Simulation summary

tetragonal GeSbZr (space group No. 129) by DFT (r2SCAN) -> ΔH<sub>f</sub> -0.65 eV/atom
monoclinic Ca<sub>4</sub>I<sub>5</sub>P (space group No. 12) by DFT (r2SCAN) -> ΔH<sub>f</sub> -1.78 eV/atom
MgHgZn2Se4 (space group I-42m) by DFT (r2SCAN) -> ΔH<sub>f</sub> -0.84 eV/atom
tetragonal AuGeSrZn<sub>2</sub> (space group No. 107) by DFT (r2SCAN) -> ΔH<sub>f</sub> -0.53 eV/atom
Si2SeS (space group P21/m) by r2SCAN+rVV10 -> ΔH<sub>f</sub> -0.21 eV/atom
orthorhombic CuO<sub>4</sub>Ru (space group No. 30) by DFT (r2SCAN) -> ΔH<sub>f</sub> -0.85 eV/atom
cubic Ni<sub>5</sub>Sc (space group No. 216) by DFT (r2SCAN) -> ΔH<sub>f</sub> -0.23 eV/atom
monoclinic SnTi<sub>5</sub> (space group No. 11) by DFT (r2SCAN) -> ΔH<sub>f</sub> -0.22 eV/atom